Computed values

compound  case  theory  result
the gas-phase abstraction RhCl(CO)2 + SiH3 → Rh(CO)2 + SiH3Cl  -  ωB97X-D3(BJ)  charge on Rh in the first product from Hirshfeld population analysis 0.03 e; Si-Cl distance (new bond, second product) 2.05 Å; BO_Mayer(Si–Cl) of the new bond in product 2 1.13; Hirshfeld charge on Si in the second product 0.34 e
bimolecular gas-phase abstraction step H + RhF6 → RhF5 + HF  -  ωB97X-D3(BJ)  charge on Rh in the first product from Hirshfeld population analysis 0.99 e; H-F distance (new bond, second product) 0.93 Å; BO_Mayer(H–F) of the new bond in product 2 0.97
the gas-phase abstraction RhCl(PF3)2 + SiH3 → Rh(PF3)2 + SiH3Cl  -  ωB97X-D3(BJ)  charge on Rh in the first product from Hirshfeld population analysis 0.07 e; Si-Cl distance (new bond, second product) 2.05 Å; BO_Mayer(Si–Cl) of the new bond in product 2 1.13; Hirshfeld charge on Si in the second product 0.34 e
the gas-phase abstraction Rh(EtCp)(chd) + H → Rh(cyclo[C(CH2CH2)CHCHCHCH])(chd) + H2  chd: 1,3-cyclohexadiene  ωB97X-D3(BJ)  charge on Rh in the first product from Hirshfeld population analysis 0.33 e; new H-H bond length (product 2) 0.76 Å; Mayer bond order of the new H-H bond in the second product 1.00
the gas-phase abstraction Rh(C2H4)2(acac) + OH → Rh(CH3C(O)CHC(CH2)O)(C2H4)2 + H2O  acac: acetylacetonate  ωB97X-D3(BJ)  charge on Rh in the first product from Hirshfeld population analysis 0.36 e; O-H distance (new bond, second product) 0.96 Å; BO_Mayer(O–H) of the new bond in product 2 1.00; Hirshfeld charge on O in the second product -0.33 e